NiPr2BaO5 (No. 127) by DFT-r2SCAN (remark: 4f moments left out) -> net magnetization 0.0 μB/atom
Ti10Si3B17 (No. 74) by DFT-r2SCAN -> net magnetization 0.0 μB/atom
Li8Zr7N12 (C2/m) by DFT-r2SCAN -> net magnetization 0.0 μB/atom
WCu3AsSe3 (No. 28) by DFT-r2SCAN -> net magnetization 0.0 μB/atom